With r2SCAN+rVV10, we obtain for the (110) surface of TiNi4 (I4/m) (15.9 Å film) a workfunction of 4.50 eV. With BEEF-vdW, we obtain for the (001) surface of Cr3Co (Cmcm) (8.0 Å film) (remark: doubtful) a workfunction of 5.02 eV. Calculations on Pt2SnBi (11-20) (No. 187) (film 10.6 angstroms in thickness) with AM05 yield a workfunction of 4.21 eV. With r2SCAN, we obtain for CaAu2AgAl2 (11-20) (No. 164) (film 6.6 angstroms in thickness) a workfunction of 4.20 eV. Calculations on a two-dimensional (2D) nanosheet of OsOCl2 (No. 71) (3-layer) with LDA (remark: doubtful) yield a workfunction of 5.21 eV. With HSE06, we obtain for WTi3C4 (100) (No. 139) (film 8.6 angstroms in thickness) a workfunction of 3.90 eV. Calculations on the (11-20) surface of HfAgZn (P-6m2) (4.5 Å film) with HSE06 yield a workfunction of 4.32 eV. With rev-vdW-DF2, we obtain for ScAl2Si2 (11-20) (No. 164) (film 10.3 angstroms in thickness) a workfunction of 4.30 eV. Calculations on NaCuF3 (001) (No. 62) (film 8.1 angstroms in thickness) with SOGGA (remark: doubtful) yield a workfunction of 5.65 eV. Calculations on CaSb (10-10) (No. 194) (film 4.1 angstroms in thickness) with LDA (remark: doubtful) yield a workfunction of 3.08 eV. Calculations on a two-dimensional (2D) nanosheet of ScHfTe4 (No. 10) (1 ML) with vdW-DF-cx yield a workfunction of 5.68 eV. Calculations on the (100) surface of BaCu8P4 (P-1) (15.1 Å film) with LDA yield a workfunction of 4.90 eV. With r2SCAN+rVV10, we obtain for a (11-20) slab of PdTe (thickness ~10 Å, Pt replacing the outermost Pd atoms) a workfunction of 4.80 eV. Calculations on Ni2CuSn4 (10-11) (No. 166) (film 10.7 angstroms in thickness) with PBEsol yield a workfunction of 4.39 eV. With LDA, we obtain for MgAu2AgAl2 (10-10) (No. 164) (film 11.6 angstroms in thickness) a workfunction of 4.90 eV. Calculations on the (101) surface of Ni5Cu (P4/mmm) (7.2 Å film) with r2SCAN yield a workfunction of 4.39 eV.